Simulation summary

## Ag2AsOF5 in Imm2
SOGGA results
volume: 17.0 Å³/atom

## W2Mo2S5Te3 in P3m1
r²SCAN+D3(BJ) results
remark: doubtful: the gap is so narrow that the bands may be crossed or inverted
calculated band gap: 0.05 eV